Simulation summary

crystal  symmetry  system  theory  electronic density of states near the Fermi level (within about 0.2 eV) [states/eV per atom]
Ga1 Ti3  Pm-3m, No. 221  -  SG4  0.944
Cr2 Mn1 V1  I4/mmm, No. 139  (100)-oriented surface, film thickness 10.0 Å  r2SCAN meta-GGA  0.819